α-P4S3I2 / HSE06 / theoretical minimum vertical gap between the valence and conduction bands 2.89 eV / theoretical E_gap with SO coupling 2.85 eV
cubic perovskite FeSrO3 in Pm-3m, double counting: following, kelvin: 600 / r²SCAN+DMFT at 600 K / magnetic-ion PDOS normalized to the total DOS at the poorer DMFT gap edge (0 when the gap is absent or determined by a wide band) 0.00 %
V2Zn4O9 in P2_1, W_{V} / r²SCAN, against HSE06's band edges / donor transition level below the conduction band minimum 0.93 eV / depth of the defect's deepest level from the nearer band edge 0.93 eV
InZr2Sc (100) in I4/mmm / r²SCAN+rVV10 / γ_surf 1.69 J/m2